Computed values

Formula & Case & Method & Remark & Result \\
\hline
amorphous In-Zn oxide (In:Zn = 1:3) & O atom (bonded to 1 In and 3 Zn at 1.91 to 2.16 Å) (the 2nd highest in coupling of 3 such), defect-free, quenched sample 4 & HSE06 on r2SCAN geometries & such values missed their lab check; a learned potential made the glass & ¹⁷O C_Q 1.45 MHz \\
a-InGaZnO$_{4}$ (low density, 5.24 g/cc) & O atom (bonded to 3 In; 3.44 Å from the defect) at interstitial H (charge -1; as a hydroxyl; nearest metals Ga at 2.5 Å, In at 2.6 Å, In at 2.8 Å, In at 2.8 Å and In at 3.1 Å) & r2SCAN & such values missed their lab check; a learned potential made the glass; metals trap two of the electrons, and in HSE06 such forms are almost never as stable as charge +1 & ¹⁷O C_Q 5.30 MHz; asymmetry parameter of the nuclear quadrupole interaction 0.37 \\
amorphous mixed oxide of indium, gallium and zinc in the atomic proportions 3:1:2 & O atom (bonded to 3 In; to 3 In and 1 Zn without the defect; 2.51 Å from the defect) at an O vacancy (charge 0; the missing O was bonded to 2 In and 1 Ga; nearest metals Ga at 1.5 Å, In at 1.8 Å, In at 2.5 Å, Ga at 3.4 Å and Zn at 3.5 Å) & r2SCAN & such values missed their lab check; a learned potential made the glass & ¹⁷O C_Q 3.43 MHz; asymmetry parameter of the nuclear quadrupole interaction 0.86 \\
amorphous In-Ga-Zn oxide (In:Ga:Zn = 4:1:1) & O atom (bonded to 1 In, 1 Ga and 2 Zn at 1.88 to 2.22 Å), defect-free, quenched sample 4 & LAK on r2SCAN geometries & such values missed their lab check; a learned potential made the glass & ¹⁷O C_Q -3.19 MHz \\
amorphous Ga2O3 & O atom (bonded to 3 Ga; 2.45 Å from the defect) at an O vacancy holding one H (charge +1; as H on metal; the missing O was bonded to 3 Ga; nearest metals Ga at 1.7 Å, Ga at 1.8 Å, Ga at 2.4 Å, Ga at 3.0 Å and Ga at 3.1 Å) & r2SCAN & such values missed their lab check; a learned potential made the glass; includes a lasting rearrangement of the glass & ¹⁷O C_Q 6.54 MHz; asymmetry parameter of the nuclear quadrupole interaction 0.33 \\
amorphous mixed oxide of indium, gallium and zinc in the atomic proportions 1:3:2 & O atom (bonded to 3 Ga; 2.70 Å from the defect) at an O vacancy holding one H (charge +1; as H on metal; the missing O was bonded to 3 Ga; nearest metals Ga at 1.7 Å, Ga at 2.0 Å, Ga at 2.2 Å, Ga at 3.5 Å and Ga at 3.5 Å) & r2SCAN & such values missed their lab check; a learned potential made the glass; the sign means little, as η is near 1 & ¹⁷O C_Q 3.67 MHz; asymmetry parameter of the nuclear quadrupole interaction 0.93 \\
amorphous InZnO_x (In/Zn = 5/1) & O atom (bonded to 3 In and 1 Zn; 2.99 Å from the defect) at an O vacancy holding two H (charge +2; as one H on metal and a hydroxyl; the missing O was bonded to 4 In and 1 Zn; nearest metals Zn at 2.0 Å, In at 2.3 Å, In at 2.6 Å, In at 2.7 Å and In at 2.8 Å) & HSE06 on r2SCAN geometries & such values missed their lab check; a learned potential made the glass; the sign means little, as η is near 1 & ¹⁷O C_Q -2.03 MHz \\
amorphous mixed oxide of indium, gallium and zinc in the atomic proportions 3:1:1 & O atom (bonded to 3 In and 1 Ga at 1.91 to 2.62 Å), pristine structure from quench run 1 & r2SCAN & such values missed their lab check; a learned potential made the glass & ¹⁷O C_Q 3.85 MHz; asymmetry parameter of the nuclear quadrupole interaction 0.87 \\